DFT results

Crystal & Space group & Method & Average volume per atom [Å^3/atom] \\
\hline
monoclinic VTi3Si3Ge & Pm & DFT-PBEsol & 14.4 \\